Crystal & Space group & Case & Functional & Change in total supercell magnetisation on introducing a vacancy [μB] \\
\hline
monoclinic CN$_{2}$Ti$_{8}$ & C2/m & neutral N vacancy ($\mathrm{V_{N}}$) & DFT-r2SCAN & 0.00 \\
tetragonal La$_{2}$Ni$_{3}$PdSb$_{4}$ & P4/nmm & neutral Ni vacancy ($\mathrm{V_{Ni}}$) & DFT-r2SCAN & 0.00 \\